Compound & Symmetry & Case & Theory & Remark & Result \\
\hline
Pd6Ag5Bi & Cmmm & - & HSEsol & - & near-Fermi-level density of states (DOS, window half-width ≈ 0.4 eV) 0.245 states/eV per atom \\
Y5SiTe5 & C2/m, No. 12 & - & HISS & - & near-Fermi-level density of states (DOS, window half-width ≈ 0.4 eV) 0.211 states/eV per atom \\
AuSnSb & P3m1, No. 156 & neutral interstitial antimony, supercell size: 27 atoms, reference: pure elements & r2SCAN+D3(BJ) & doubtful: it includes the strain energy of another functional's geometry & energy of formation 0.4 eV \\
ordered Sn0.25Si0.75 & P3m1, No. 156 & germanium substitutional on tin (site 2 of 2), 1 in every 8 substituted & AM05 & - & near-Fermi-level density of states (DOS, window half-width ≈ 0.4 eV) 0.087 states/eV per atom \\
Ga5As4Sb & I-4 & - & vdW-DF2 & doubtful: it includes the strain energy of another functional's geometry & formation enthalpy -0.2 eV atom⁻¹ \\
TiNbMo2Al12 & I4/mmm & neutral Mo-on-Al antisite (next to 8 Al, 2 Nb and 2 Ti), 32-atom cell & OFR2 & - & near-Fermi-level density of states (DOS, window half-width ≈ 0.4 eV) 0.403 states/eV per atom \\
Fr2LaAgBr6 & Fm-3m, No. 225 & - & HSE & - & calculated largest gap near EF 4.541 eV; calculated energy gap between occupied and unoccupied states 4.541 eV \\
NpAsSe & P4/nmm, No. 129 & neutral vacant selenium site, supercell size: 24 atoms, reference: pure elements & PET-OMat-S (machine-learned potential) & - & energy of formation 3.3 eV \\
Hf2TiN & Immm, No. 71 & (100) face, 11.3 Å thick & HSE12s & doubtful: it includes the strain energy of another functional's geometry & specific surface energy 2.7 J/m² \\
Ba2PbB6O12 & R-3, No. 148 & neutral lead on the barium site, 42-atom supercell & HSE & - & calculated largest gap near EF 4.858 eV; calculated energy gap between occupied and unoccupied states 4.858 eV \\
Pb2SnSe2Te & P-3m1, No. 164 & chlorine substitutional on tellurium, 1 in every 4 substituted & mBEEF & - & ΔE_sub -0.5 eV \\
Mg3Ir2CuIn3 & P-62m, No. 189 & - & HSEsol & doubtful & near-Fermi-level density of states (DOS, window half-width ≈ 0.2 eV) 0.367 states/eV per atom \\
MgSc2Au2 & P4/mbm, No. 127 & (100) face, 19.1 Å thick & optB86b-vdW & doubtful: it includes the strain energy of another functional's geometry & specific surface energy 1.6 J/m² \\
Zn3Ga2Ge3N8 & P-4, No. 81 & neutral vacant germanium site (site 2 of 2), supercell size: 32 atoms, reference: pure elements & HSE & doubtful: it includes the strain energy of another functional's geometry & energy of formation 8.2 eV \\
Hf2Ni4ZnAl & P-3m1 & - & HSE & - & calculated bandgap 0.0 eV \\
Y6Al2O & Fm-3m & (111) surface, 10.9 Å film & GGA-PBEsol & - & work function Φ 3.6 eV \\
Fe5PtPdNi3 & Amm2 & (010) surface, 7.2 Å film & HSE & - & work function Φ 4.3 eV \\
Ca4Nb4Sn3Ge & Amm2, No. 38 & - & GGA-PBEsol & - & volume 23 Å³/atom \\
BeZnS2 & I-42d, No. 122 & (110) face, 5.4 Å thick & HSE & - & ionization potential (IP) 7.0 eV \\
Ga2Al3AsSb4 & P1, No. 1 & - & r²SCAN & - & calculated largest gap near EF 0.792 eV; calculated energy gap between occupied and unoccupied states 0.792 eV \\
Mo3GaB3 & Imm2, No. 44 & - & HSE & - & near-Fermi-level density of states (DOS, window half-width ≈ 0.4 eV) 0.282 states/eV per atom \\
LiTiIrSi & F-43m, No. 216 & neutral vacant silicon site, supercell size: 64 atoms, reference: pure elements & optB88-vdW & doubtful: it includes the strain energy of another functional's geometry & energy of formation 4.3 eV \\
CrRu5 & Cm, No. 8 & (010) face, 4.0 Å thick & GGA-PBEsol & - & mean nearest-neighbour (NN) spacing 2.409 Å; film thickness (nucleus to nucleus) 2.488 Å; minimum distance between any two atoms 2.162 Å \\
Ti4GaC2As & P-6m2, No. 187 & (11-20) face, 7.7 Å thick & GAM & - & work function Φ 3.6 eV \\
SrMgAg & - & (100) slab, film thickness ~8 Å, plane indexed on the ordered lattice & MGGAC & doubtful & near-Fermi-level density of states (DOS, window half-width ≈ 0.2 eV) 0.627 states/eV per atom \\
TiPd2 & I4/mmm, No. 139 & indium substitutional on titanium, 1 in every 9 substituted & r2SCAN+D3(BJ)-ATM & - & near-Fermi-level density of states (DOS, window half-width ≈ 0.4 eV) 0.584 states/eV per atom \\
TiMo2VS8 & P3m1, No. 156 & - & r²SCAN & - & near-Fermi-level density of states (DOS, window half-width ≈ 0.4 eV) 0.195 states/eV per atom; spin polarization around the Fermi energy -19.15 %; largest local magnetic moment (spin contribution) 0.982 Bohr magnetons \\
MgGa2Al2 & I4/mmm, No. 139 & - & r2SCAN+SOC & - & formation enthalpy 0.0 eV atom⁻¹ \\
Sc2AuAg3 & P4mm & Mg substituting for Sc (next to 9 Ag and 1 Au), 1 in 8 & r2SCAN+SOC & doubtful: it includes the strain energy of another functional's geometry & ΔE_sub 0.8 eV \\
Cd5RuTe6 & P1 & close pair & HSE12s & - & calculated largest gap near EF 0.442 eV; calculated energy gap between occupied and unoccupied states 0.442 eV \\
GaAl2P2Sb & Imm2, No. 44 & tin substitutional on antimony, 1 in every 5 substituted & HSE & doubtful: it includes the strain energy of another functional's geometry & ΔE_sub 1.5 eV \\
PdPt3Ge2 & Pmc2_1, No. 26 & neutral vacant platinum site (site 3 of 3), supercell size: 24 atoms, reference: pure elements & GGA-PBEsol & - & energy of formation 0.5 eV \\